Computed values

Task: estimate the PBEsol result for D1a TiCu4.
Answer: volume 12 Å³/atom